With WC, we obtain for the (110) surface of Rb5Cl4I (I4/mmm) (10.1 Å film) a γ_surf of 0.12 J/m². With PET-OMat-S (machine-learned potential), we obtain for ordered Ta0.25Nb0.75PtSi (#6) a bulk modulus of 215 GPa. With HSE06, we obtain for Na2CoF2Cl2 (#12) (remark: doubtful) a computed widest gap in the density of states around E_F of 4.630 eV. Calculations on MoCoNiSi3 (#6) with MACE-MPA-0 (machine-learned potential) yield a cell volume per atom of 13.8 Å3/atom. With r²SCAN, we obtain for Mg5Sc6Al (#65) a DOS near E_F (about ±0.4 eV) of 0.885 states/eV per atom. With GFN1-xTB (tight binding), we obtain for V2N (P42/mnm) a cell volume per atom of 10.4 Å3/atom. With PBEsol, we obtain for AuCu6Sn5 (P-6m2) a DOS near E_F (about ±0.4 eV) of 0.376 states/eV per atom. With PBEsol, we obtain for a neutral O vacancy (site 3 of 8) in ScAlNb2O8 (Cm) (36-atom cell) a net spin magnetisation per cell of 1.983 μB. Calculations on Ti4FePd3 (#123) with PET-OMat-S (machine-learned potential) yield a polycrystalline shear modulus in the Voigt-Reuss-Hill approximation of 45.69 GPa, an E_VRH of 124.6 GPa, a C11 of 213.7 GPa, a C12 of 98.13 GPa, a C13 of 133.1 GPa and a C33 of 219.3 GPa. Calculations on a neutral vacancy on the O sublattice (V_O) (site 2 of 5) in Lu2GeSiO7 (#8) (33-atom cell) with HSE06 yield a computed widest gap in the density of states around E_F of 3.964 eV and a computed energy gap between occupied and unoccupied states of 3.964 eV. With PBEsol, we obtain for PuIn (110) (#123) (13.2 Å film) a γ_surf of 1.09 J/m². With r²SCAN, we obtain for a Sr substitutional on W (Sr_W) in tungsten diphosphide (WP2) (#36) (1 in 12) a DOS near E_F (about ±0.4 eV) of 0.242 states/eV per atom. Calculations on ordered PbSe0.25Te0.25S0.5 (#65) with TASK (remark: doubtful) yield an electron effective mass of 0.21 mₑ. With r2SCAN+rVV10, we obtain for an I substitutional on Te (I_Te) (site 1 of 3) in ordered TaMoSe2.5Te1.5 (#156) (1 in 9) a length of lattice vector a of 3.464 Å, a length of lattice vector c of 26.92 Å, a mean dopant–neighbour distance over the 3 closest atoms of 2.802 Å and a ΔV_atom/V_atom of -0.030 %. Calculations on a neutral vacancy on the Au sublattice (V_Au) (next to 6 Ag and 7 Au) in PtAu8Ag6 (#148) (30-atom cell) with PBEsol yield a DOS near E_F (about ±0.4 eV) of 0.287 states/eV per atom. Calculations on the (110) surface of Cs2Ga2As2O (C2/m) (11.4 Å film) with HSE06 yield an ionization potential of 3.29 eV. Calculations on Cr substituting for Al in Ti4AlN3 (P63/mmc) (25% Cr) with PBEsol+DMFT yield a long-time d-shell moment in the paramagnet (maximum over sites) of 3.982 μB and a largest equal-time local magnetic moment of any d shell of 4.152 μB. Calculations on PtPd3Te8 (#12) with r2SCAN-L yield a DOS near E_F (about ±0.4 eV) of 0.457 states/eV per atom. Calculations on Ti7Cr6 (R-3m) with HSE06 yield a computed energy band gap of 0.00 eV. With r²SCAN, we obtain for a neutral vacancy on the Ir sublattice (V_Ir) in Zr4IrPt (#124) (24-atom cell) (remark: doubtful: the average over energy may be far from the value at the Fermi level itself, and can even change the other way) a DOS near E_F (about ±0.4 eV) of 1.153 states/eV per atom. With r²SCAN, we obtain for a neutral vacancy on the Sb sublattice (V_Sb) (5-fold site) in Sr2MgPd4Sb3 (#115) (30-atom cell) a mean outward displacement of first-shell atoms from the defect site of 0.273 Å and a maximum change in position of a host atom of 0.384 Å. Calculations on a Br substitutional on I (Br_I) in copper tetraiodomercurate (Cu2HgI4) (#111) (1 in 16) with vdW-DF3-opt1 (remark: doubtful: it includes the strain energy of another functional's geometry) yield an energy of substitution of -0.12 eV. Calculations on a neutral Bi vacancy (site 1 of 2) in SrBi2SnO6 (R3) (30-atom cell) with rSCAN (remark: doubtful) yield a net spin magnetisation per cell of 1 μB. With PBEsol, we obtain for ordered Sr0.5Ca0.5AgAs (11-20) (#164) (6.7 Å film) a γ_surf of 0.96 J/m². Calculations on CaNbO3 (#161) with r²SCAN yield a DOS near E_F (about ±0.2 eV) of 0.332 states/eV per atom. Calculations on Pb5S2SeTe2 (C2/m) with r²SCAN yield a cell volume per atom of 30.3 Å3/atom. Calculations on a neutral vacancy on the vanadium sublattice (v_V) in VNbCSn (#187) (32-atom cell, from the pure elements) with MACE-MPA-0 (machine-learned potential) yield an E_f of 2.76 eV. Calculations on a S substitutional on Br (S_Br) in a sheet of RhTeBr (1 in 12) with HSE06 yield an energy of substitution of 1.20 eV. With r²SCAN, we obtain for a sheet of Mo2SeTe3 (P2/m) (2 layers) a CBM depth below vacuum of 4.10 eV. Calculations on a neutral Bi-on-Ag antisite (site 2 of 2) in LiAg2BiCl6 (R3) (30-atom cell) with DD-r2SCANH yield a computed widest gap in the density of states around E_F of 3.772 eV and a computed energy gap between occupied and unoccupied states of 3.772 eV. With PBEsol, we obtain for Zr3PdZn2 (110) (#123) (9.4 Å film) a DOS near E_F (about ±0.2 eV) of 1.129 states/eV per atom. With HSE06, we obtain for a S substitutional on O (S_O) (site 4 of 4) in La2ZnO4 (#12) (6.25% S) a computed widest gap in the density of states around E_F of 4.336 eV and a computed energy gap between occupied and unoccupied states of 4.336 eV.